Within r2SCAN, the Mn_Fe⁰ defect (next to 2 Mn and 6 Si) in FeMnSi (space group P3m1) (supercell of 36 atoms) (remark: not the ground state; doubtful) is found to have a net spin magnetisation per cell of 11 μ_B and a maximum site-projected spin moment of 2.817 μ_B.
The Zn_Sn defect in 4H-SnS₂ (1 of 8 replaced) was studied in r2SCAN, where its net spin magnetisation per cell equals 2 μ_B and its maximum site-projected spin moment equals 0.251 μ_B.
Within rev-vdW-DF2, the C_N defect (site 4 of 7) in Al₂B₅N₇ (space group R3m) (3.57% C-doped) (remark: doubtful) is found to have a net spin magnetisation per cell of 0.163 μ_B and a maximum site-projected spin moment of 0.016 μ_B.
Within r²SCAN+rVV10, the Pb_Ni defect in B2 MnNi (space group Pm3̄m) (1 of 16 replaced) (remark: doubtful) is found to have a net spin magnetisation per cell of 75.85 μ_B.
Within HSE06, the Hg_Al defect in AlCrIn₂O₆ (space group R3) (1 of 4 replaced) is found to have a net spin magnetisation per cell of 11 μ_B and a maximum site-projected spin moment of 2.620 μ_B.
Within MS1, N substituting for O (1-fold site) in SrCaS2O8 (space group P-3m1) (1 in 24) is found to have a net spin magnetisation per cell of 1 μ_B and a maximum site-projected spin moment of 0.541 μ_B.
H substituting for O (site 2 of 5) in Ba2TiSnO6 (space group Pmm2) (4.17% H) was studied in TASK (remark: doubtful: the moment doesn't fit the electron count, so bands are partly filled on this k-mesh), where its net spin magnetisation per cell equals 0.703 μ_B and its maximum site-projected spin moment equals 0.259 μ_B.
The V_Rb⁰ defect in RbAsO₂ (space group Pbcm) (supercell of 32 atoms) was studied in TASK, where its net spin magnetisation per cell equals 1 μ_B and its maximum site-projected spin moment equals 0.180 μ_B.
The P_O defect (4-fold site) in 6H-Ta₂Ba₄O₉ (space group P6₃/m) (1 of 18 replaced) was studied in vdW-DF2, where its net spin magnetisation per cell equals 1 μ_B.
The Cu_Pd defect (site 3 of 7) in Pd₁₃Fe₃ (space group Amm2) (1 of 26 replaced) was studied in HSEsol (remark: doubtful), where its net spin magnetisation per cell equals 27.95 μ_B.
The Ti_Ta defect in trirutile VTa₂O₆ (1 of 8 replaced) was studied in PBE0 (remark: not the ground state), where its net spin magnetisation per cell equals 11 μ_B and its maximum site-projected spin moment equals 2.232 μ_B.
Within PBEsol, Ge substituting for Ta in Ba2BiTaO6 (space group C2/m) (1 in 4) (remark: doubtful: the moment doesn't fit the electron count, so bands are partly filled on this k-mesh) is found to have a net spin magnetisation per cell of 0.624 μ_B and a maximum site-projected spin moment of 0.032 μ_B.
Within r²SCAN+rVV10, Ir substituting for Mo (site 2 of 2) in α-NiMoO4 (space group C2/m) (1 in 4) is found to have a net spin magnetisation per cell of 11 μ_B and a maximum site-projected spin moment of 1.710 μ_B.
Within SCAN0, the Sn_Sb defect (8-fold site) in AlCs₆Sb₃ (space group P2₁/m) (1 of 12 replaced) is found to have a net spin magnetisation per cell of 1 μ_B and a maximum site-projected spin moment of 0.291 μ_B.
Cl substituting for O (site 2 of 2) in NaZnSO4F (space group C2/c) (1 in 16) was studied in MS-PBEl, where its net spin magnetisation per cell equals 1 μ_B and its maximum site-projected spin moment equals 0.255 μ_B.
The V_Zr⁰ defect in SnZrRa₂O₆ (space group Fm3̄m) (supercell of 40 atoms) was studied in PBEsol, where its net spin magnetisation per cell equals 4 μ_B and its maximum site-projected spin moment equals 0.323 μ_B.